[MS1] potassium bismuth disulfide (10-10) (space group P-3m1), 14.0 Å film (remark: doubtful: it includes the strain energy of another functional's geometry): surface energy γ = 0.27 J m⁻²
[PET-MAD-S 1.6+D3(BJ) (machine-learned potential)] Ga2Se5 (space group C2/m), sheet, 1 layer: E_form = -0.40 eV/atom
[HSE06] Sr6ZnBi2 intermetallic (space group P-62m) (remark: doubtful: it includes the strain energy of another functional's geometry): E_form = -0.59 eV/atom
[PBEsol] lanthanum gold arsenide LaAuAs (space group P3m1): bulk modulus B = 90 GPa
[optB88-vdW] Ba2MgAg7 (space group P-4m2): DOS near EF (about ±0.4 eV) = 0.400 states/eV per atom
[PBEsol] W2PtPd3 intermetallic, (110) slab, about 9 Å thick (on the ordered crystal's own axes), with Ni for the outermost Pd: mean nearest-neighbor separation = 2.572 angstrom, thickness d from the bottommost to the topmost atom = 6.686 angstrom, shortest interatomic distance between a substituted site and the remainder of the film = 2.502 angstrom
[r2SCAN] Mg6CuZn intermetallic (space group I4/mmm), (100) surface plane, 11.0 Å film: E_vac − EF = 3.92 eV
[r2SCAN] indium titanium oxide InTiO2 (space group C2/m): Debye characteristic temperature from elastic data = 425.1 K
[PBEsol] PbSn2S2Se (100) (space group Cmc21), 11.3 Å film: mean nearest-neighbor separation = 2.693 angstrom, vertical distance between the film's topmost and bottommost nuclei = 9.883 angstrom, separation of the closest pair of atoms = 2.583 angstrom
[AM05] cesium silver chloride Cs2AgCl (space group Cmcm) (remark: doubtful: it includes the strain energy of another functional's geometry): E_form = -1.06 eV/atom
[HSE06] CuZn2P2O8 (space group P-1), (001) surface, 18.4 Å film: electron affinity (EA) = 4.85 eV
[r2SCAN] indium selenide In5Se (space group Cm) (remark: doubtful: it includes the strain energy of another functional's geometry): E_form = -0.15 eV/atom
[HSE06] barium platinum sulfide Ba6PtS5 (space group C2/m): separation of the closest pair of atoms = 3.192 angstrom
[LDA] InClBr2 (space group C2), free-standing 2D crystal, 1 layer: electron affinity (EA) = 4.61 eV
[HSE06] scrutinyite (lead(IV) oxide), substitutional Fe impurity at the Pb site, 25% Fe: calculated energy gap between occupied and unoccupied states = 0.768 eV, total magnetization of the cell = 2 μ_B, maximum site-projected spin moment = 1.926 μ_B
[LDA] LaRhPdP2 (space group P4/nmm), (100) surface, 4.2 Å film: DOS near EF (about ±0.2 eV) = 0.896 states/eV per atom
[vdW-DF] NaCl-type cadmium(II) selenide, substitutional Au impurity at the Cd site, 1 in 16 (remark: doubtful: it includes the strain energy of another functional's geometry): substitution energy = 1.62 eV
[r2SCAN] PtNiCu2Al6 intermetallic (space group P3m1), substitutional Si impurity at the Al site (site 6 of 6), 1 in 24: substitution energy = 0.94 eV
[r2SCAN] In2AlAs2Sb (space group I-4m2): electron effective mass = 0.04 m₀
[rVV10] CaNbRh2 intermetallic (space group P4/mmm), (110) surface plane, 11.1 Å film: DOS near EF (about ±0.2 eV) = 0.812 states/eV per atom
[r2SCAN+D4+SOC] rubidium potassium copper arsenide Rb3K2CuAs2 (space group R-3m): directionally averaged hole effective mass (harmonic mean) = 1.341 m₀
[r2SCAN] TiGeO4 (001) (space group P21/c), 9.8 Å film: E_vac − E_VBM = 7.11 eV
[SevenNet-0 (machine-learned potential)] WFe2Al (space group P4/mmm): bulk modulus B = 167 GPa
[r2SCAN+D3(BJ)] Nb3VTe8 (space group R-3m), sheet, 1 layer (remark: not the ground state): energy of cleavage = 0.41 J m⁻²
[r2SCAN] Sr2ScTiO6 (space group Fm-3m): DOS near EF (about ±0.4 eV) = 0.532 states/eV per atom, G_Hill = 90.61 GPa, Hill-averaged Young's modulus = 228.4 GPa, single-crystal elastic constant C11 = 313.8 GPa, single-crystal elastic constant C12 = 81.25 GPa, single-crystal elastic constant C44 = 76.63 GPa
[LDA] YMnSiN (100) (space group P4/nmm), 7.2 Å film: E_vac − EF = 3.78 eV
[r2SCAN+SOC] titanium tantalum germanide TiTa2Ge2 (space group P4/mbm), (100) surface plane, 6.7 Å film: DOS near EF (about ±0.2 eV) = 0.955 states/eV per atom
[DD-RSH-CAM] Gd2NCl3 (space group Pbcn), neutral Cl monovacancy (4-fold site), 24-atom cell: calculated max. energy gap near EF = 3.480 eV, calculated energy gap between occupied and unoccupied states = 1.078 eV, total magnetization of the cell = 57 μ_B, maximum site-projected spin moment = 7.046 μ_B
[PBEsol] BaHOCl (space group Pnma), (010) surface, 4.8 Å film: calculated minimum vertical band gap = 4.611 eV
[LDA] KGeTe3 (space group P-1): cell volume per atom = 33.3 Å^3/atom
[r2SCAN] cesium cadmium indium phosphide CsCdInP2 (space group C2/m), (100) surface plane, 6.8 Å film: surface energy γ = 0.28 J m⁻²
[r2SCAN] YHOS (010) (space group P21/m), 5.8 Å film: E_vac − E_VBM = 4.98 eV